r²SCAN shifted to the HSE06 gap gives CsCuH2F8 [No. 12] a static index of refraction (electronic only) of 1.72, a high-frequency relative permittivity of 2.96, an optical constant n at 589 nm of 1.86, a birefringence Δn at long wavelengths of 0.037, a double refraction for 589 nm light of 0.064 and a direct absorption edge (α = 1 μm⁻¹) of 2.85 eV.

r²SCAN shifted to the HSE06 gap+SOC predicts that RbBiGeS4 [No. 14] has a static index of refraction (electronic only) of 2.55, a high-frequency relative permittivity of 6.52, an optical constant n at 589 nm of 2.88, a birefringence Δn at long wavelengths of 0.166, a double refraction for 589 nm light of 0.272 and a direct absorption edge (α = 1 μm⁻¹) of 2.35 eV.

r²SCAN+U shifted to the HSE06 gap predicts that MgCoMnO4 [P2/m] has a static index of refraction (electronic only) of 2.15, a high-frequency relative permittivity of 4.63, an optical constant n at 589 nm of 2.27, a birefringence Δn at long wavelengths of 0.231, a double refraction for 589 nm light of 0.293 and an Abbe number of 11.

r²SCAN+rVV10 shifted to the HSE06 gap gives NaAg3ZrTe4 [No. 215] a static index of refraction (electronic only) of 2.58, a high-frequency relative permittivity of 6.67, an optical constant n at 589 nm of 2.89, a direct absorption edge (α = 1 μm⁻¹) of 2.81 eV, a calculated absorption onset relative to the band gap of 0.48 eV and a direct absorption edge (α = 10 μm⁻¹) of 2.86 eV.